Computed values

At the MACE-MPA-0 (machine-learned potential) level, a Zr atom occupying a Ti lattice site (ZrTi) (site 2 of 2) in Ti3C2N in C2/m (substitution level 1/15) shows an energy of substitution of 0.6 eV.

According to HSE06 hybrid DFT, a Si atom occupying a Sb lattice site (Si_Sb) in A15 V3Sb (substitution level 1/8) has an energy of substitution of -0.9 eV.

According to PET-OMAD-S (machine-learned potential), an Al atom occupying a Ge lattice site (AlGe) (next to 1 S) in SnGe3S2Te2 in Pm (substitution level 1/12) has an energy of substitution of -0.7 eV.

At the DFT (PBEsol) level, a Zn atom occupying an Au lattice site (ZnAu) in InAu2Lu2 in P4/mbm (substitution level 1/12) shows an energy of substitution of 1.0 eV.

According to DFT (PBEsol), a P atom occupying a Te lattice site (PTe) in GaHg2CuTe4 in I-42m (substitution level 1/16) has an energy of substitution of 0.5 eV.

At the HSE06 hybrid DFT level, an Ag atom occupying a Ru lattice site (AgRu) (next to 11 Cu and 1 Ru) in Cu8Ru3 in C2/m (substitution level 1/9) (remark: doubtful: it includes the strain energy of another functional's geometry) shows an energy of substitution of -0.4 eV.

At the HSE06 hybrid DFT level, a P atom occupying a C lattice site (P_C) in VTi2CN2 in I4mm (substitution level 1/5) (remark: doubtful: it includes the strain energy of another functional's geometry) shows an energy of substitution of 2.5 eV.

According to DFT (PBEsol), a S atom occupying a Te lattice site (STe) in Hf5Te4 in I4/m (substitution level 1/12) has an energy of substitution of -0.9 eV.

At the MACE-MPA-0 (machine-learned potential) level, a Ti atom occupying a Co lattice site (TiCo) in L21 Co2MnGe (substitution level 1/16) shows an energy of substitution of 0.0 eV.

According to PET-OMat-S (machine-learned potential), a Zn atom occupying a Cu lattice site (ZnCu) in HfCuP2 in P4/nmm (substitution level 1/8) has an energy of substitution of 0.8 eV.

At the HSE06 hybrid DFT level, Ga substituting for Al (13-fold site) in TiFe2Al5 in I4/mmm (1 in 20) (remark: doubtful: the cells may differ in a second way, such as a distortion that only some of them made, so their differences needn't come from the stated change) shows an energy of substitution of 0.1 eV.

At the r2SCAN+D3(BJ) level, a Bi atom occupying a S lattice site (BiS) in AgPS in Pnma (substitution level 1/8) (remark: doubtful: it includes the strain energy of another functional's geometry) shows an energy of substitution of 1.8 eV.

According to HSE06 hybrid DFT, a Se atom occupying a C lattice site (Se_C) in CV2 in P-3m1 (substitution level 1/9) has an energy of substitution of 4.1 eV.

According to HSE06 hybrid DFT, a Cu atom occupying a Pt lattice site (CuPt) in C15 Pt2Yb (substitution level 1/16) (remark: doubtful: it includes the strain energy of another functional's geometry) has an energy of substitution of 1.0 eV.

According to DFT (PBEsol), an As atom occupying a Ti lattice site (AsTi) in titanium disilicide in P3_212 (substitution level 1/9) has an energy of substitution of 3.9 eV.

According to DFT (PBEsol), Cd substituting for Au (next to 3 Au) in La2Au3Cu in Pmm2 (1 in 12) has an energy of substitution of 0.6 eV.

According to mBEEF, Pt substituting for Ag (next to 12 Ag) in AuAg7 in Fm-3m (1 in 28) has an energy of substitution of 0.1 eV.

According to PET-OMAD-S (machine-learned potential), a Zr atom occupying a La lattice site (ZrLa) (site 1 of 2) in PtLa6Se5 in C2/m (substitution level 1/18) has an energy of substitution of 1.5 eV.

According to HSE06 hybrid DFT, Na substituting for Al in Pt2CuAl in P4/mmm (1 in 8) has an energy of substitution of 2.7 eV.

At the DFT (PBEsol) level, B incorporated on the Zn sublattice in HgZnSe2 in P-4m2, tetragonal (1 out of 8) shows an energy of substitution of 2.6 eV.

At the HSE06 hybrid DFT level, Ag substituting for Zn (site 2 of 2) in CdHgZn2Te4 in R3m (1 in 8) shows an energy of substitution of 1.4 eV.

At the HSE06 hybrid DFT level, a Te atom occupying a Se lattice site (TeSe) (site 2 of 3) in Zn6SSe5 in Pmm2 (substitution level 1/10) shows an energy of substitution of 0.7 eV.

At the r2SCAN meta-GGA level, a Cd atom occupying an Ag lattice site (CdAg) (4-fold site) in Ag3PdBa2Sb4 in P-4m2 (substitution level 1/12) shows an energy of substitution of -0.2 eV.

At the r2SCAN meta-GGA level, a Mo atom occupying a Nb lattice site (MoNb) (site 3 of 6) in PtWNb14 in Cmmm (substitution level 1/28) shows an energy of substitution of -0.2 eV.

At the vdW-DF-cx level, a P atom occupying a Se lattice site (PSe) (site 1 of 2) in NbSe2Br2 in C2/m (substitution level 1/20) (remark: doubtful: it includes the strain energy of another functional's geometry) shows an energy of substitution of 0.7 eV.

At the HSE06 hybrid DFT level, a Ga atom occupying an As lattice site (GaAs) in RhHfAs in Pnma (substitution level 1/8) shows an energy of substitution of 1.0 eV.

At the DFT-LDA level, a Se atom occupying a Te lattice site (SeTe) in Mo2WS5Te in P3m1 (substitution level 1/7) (remark: doubtful: it includes the strain energy of another functional's geometry) shows an energy of substitution of -1.1 eV.

According to r2SCAN meta-GGA, a Sn atom occupying a Nb lattice site (SnNb) in WC-type niobium nitride (substitution level 1/18) has an energy of substitution of 5.4 eV.

According to r2SCAN+SOC, an Ag atom occupying a Pt lattice site (AgPt) (9-fold site) in NiPt2HfSi4 in Pm (substitution level 1/8) (remark: doubtful: it includes the strain energy of another functional's geometry) has an energy of substitution of 1.9 eV.

At the MS-PBEl level, Y substituting for Zr in ZrInSb2 in Amm2 (1 in 6) (remark: doubtful: it includes the strain energy of another functional's geometry) shows an energy of substitution of -0.7 eV.

According to DFT (PBEsol), an Au atom occupying a Pt lattice site (AuPt) (site 2 of 3) in Pt5Rh6Ta in Cmmm (substitution level 1/15) has an energy of substitution of 0.8 eV.

According to HSE06 hybrid DFT, Br substituting for Se in chalcopyrite CuInSe2 in I-42d (1 in 16) (remark: doubtful: it includes the strain energy of another functional's geometry) has an energy of substitution of 1.2 eV.